Compound & Symmetry & Functional & Remark & Energy relative to the P-3m1 order [meV/atom] \\
\hline
ordered W$_{0.5}$Mo$_{0.5}$Te$_{2}$ & P$\bar{6}$m2 & PET-OMAD-S (machine-learned potential) & doubtful: it includes the strain energy of another functional's geometry & -0.083 \\